First-principles data

DFT-PBEsol gives a lead substitutional on calcium in YCaS2 (R-3m, no. 166) (1 out of 7) an energy of substitution of 4.03 eV.
DFT-HSE06 predicts that a silver substitutional on zinc (site 2 of 2) in Zn6Au6Ca (C2/m, no. 12) (1 out of 12) has an energy of substitution of 0.47 eV.
DFT-HSE06 gives a nitrogen substitutional on oxygen (site 3 of 3) in Pb2NaO6I (P2_1/c, no. 14) (1 out of 24) an energy of substitution of 4.80 eV.
r²SCAN+SOC gives a magnesium substitutional on zinc (8-fold site) in Zn7Ru9Sb8 (Fm-3m, no. 225) (1 out of 7) an energy of substitution of 0.56 eV.
DFT-PBEsol gives a bismuth substitutional on palladium in In7Pd3 (Im-3m, no. 229) (1 out of 12) (remark: doubtful) an energy of substitution of 2.69 eV.
MS-B86bl gives a lead substitutional on silicon in 1T-silicon ditelluride (1 out of 9) (remark: doubtful: it includes the strain energy of another functional's geometry) an energy of substitution of 0.00 eV.
vdW-DF-C09 gives an indium substitutional on silicon (4-fold site) in Co3Si7 (Im-3m, no. 229) (1 out of 28) (remark: doubtful: it includes the strain energy of another functional's geometry) an energy of substitution of 1.00 eV.
DFT-r2SCAN gives an antimony substitutional on germanium in NiBaGe (Pnma, no. 62) (1 out of 8) an energy of substitution of -0.62 eV.
DFT-PBEsol predicts that a boron substitutional on carbon in ZnTa3C2 (P6_3/mmc, no. 194) (1 out of 16) has an energy of substitution of 0.18 eV.
PET-OMat-S (machine-learned potential) gives a vanadium substitutional on niobium in NbZrTe4 (P-3m1, no. 164) (1 out of 4) (remark: doubtful: it includes the strain energy of another functional's geometry) an energy of substitution of 0.41 eV.
DFT-PBEsol gives an indium substitutional on zinc (next to 1 Pd and 9 Zn) in Zn11PdLa (P-1, no. 2) (1 out of 22) an energy of substitution of 0.22 eV.
PET-OMat-S (machine-learned potential) predicts that a tantalum substitutional on molybdenum in Ir3Mo (P6_3/mmc, no. 194) (1 out of 6) has an energy of substitution of -1.30 eV.
SCAN predicts that Re substituting for Mn (site 1 of 2) in MgMn5O8 (I-4m2) (1 in 10) (remark: not the ground state; doubtful: it includes the strain energy of another functional's geometry) has an energy of substitution of 5.47 eV.
DFT-r2SCAN gives S substituting for Te in Pd2Te3 (R-3c) (1 in 18) (remark: doubtful: it relaxed to a cell whose proportions differ from the given one's by over 8%) an energy of substitution of 0.27 eV.
DFT-HSE06 gives a tin substitutional on gallium (site 1 of 3) in ordered Ga0.5Al0.5As (P3m1, no. 156) (1 out of 12) (remark: doubtful: it includes the strain energy of another functional's geometry) an energy of substitution of 1.78 eV.
SevenNet-l3i5 (machine-learned potential) gives Ga substituting for Ge in Zn2GeO4 (R-3) (1 in 6) an energy of substitution of 1.35 eV.
PET-MAD-S 1.6 (machine-learned potential) predicts that a bromine substitutional on arsenic in cadmium diarsenide (I4_122, no. 98) (1 out of 16) has an energy of substitution of 0.63 eV.
r²SCAN+rVV10 gives a bismuth substitutional on magnesium in cubic magnesium dioxide (1 out of 16) (remark: doubtful: it includes the strain energy of another functional's geometry) an energy of substitution of 5.37 eV.
WC predicts that an antimony substitutional on tin (site 4 of 4) in Sn4Cu3Ag9 (Pm, no. 6) (1 out of 8) (remark: doubtful: it includes the strain energy of another functional's geometry) has an energy of substitution of 0.26 eV.
PET-MAD-S 1.6 (machine-learned potential) gives a silver substitutional on zinc in Zn4PdPt2 (I4/mmm, no. 139) (1 out of 16) an energy of substitution of 0.90 eV.
DFT-HSE06 gives Ta substituting for Pt (11-fold site) in Pt2Si (P31m) (1 in 18) (remark: doubtful: it includes the strain energy of another functional's geometry) an energy of substitution of 0.81 eV.
DFT-r2SCAN gives C substituting for B (3-fold site) in TaMn2B4 (Immm) (1 in 20) (remark: doubtful) an energy of substitution of 2.22 eV.
r²SCAN+D4 gives a selenium substitutional on phosphorus (site 3 of 3) in Al7N4P3 (Cm, no. 8) (1 out of 6) an energy of substitution of 0.52 eV.
BEEF-vdW predicts that Ga substituting for Pt in Sr2PtPd3 (R-3m) (1 in 4) (remark: doubtful: it includes the strain energy of another functional's geometry) has an energy of substitution of 0.04 eV.
DFT-HSE06 gives a platinum substitutional on copper in SnCuTi2 (P4/mmm, no. 123) (1 out of 8) an energy of substitution of -1.68 eV.
vdW-DF gives Pt substituting for Cd in CdCN2 (R-3m) (1 in 16) (remark: doubtful: it includes the strain energy of another functional's geometry) an energy of substitution of 3.04 eV.
DFT (LDA) predicts that a mercury substitutional on zinc (site 1 of 5) in Zn5MgSeTe5 (P1, no. 1) (1 out of 10) (remark: doubtful: it includes the strain energy of another functional's geometry) has an energy of substitution of 0.45 eV.
DFT-HSE06 predicts that Te substituting for Cu in Cu2HgSiS4 (Pmn21) (1 in 8) (remark: doubtful: it includes the strain energy of another functional's geometry) has an energy of substitution of 3.29 eV.
DFT-PBEsol gives a silver substitutional on gallium in cubic gallium mononitride (1 out of 16) an energy of substitution of 5.66 eV.
optB88-vdW predicts that a gallium substitutional on germanium (site 1 of 2) in Ru2LaSrGe2 (P4mm, no. 99) (1 out of 8) (remark: doubtful: it includes the strain energy of another functional's geometry) has an energy of substitution of 0.39 eV.
DFT-HSE06 gives a thallium substitutional on tin in SnSb2Te4 (R-3m, no. 166) (1 out of 4) (remark: doubtful: it includes the strain energy of another functional's geometry) an energy of substitution of 0.18 eV.
r²SCAN+SOC gives a potassium substitutional on strontium (3-fold site) in AgSr2 (C2/m, no. 12) (1 out of 24) (remark: doubtful: it includes the strain energy of another functional's geometry) an energy of substitution of 0.58 eV.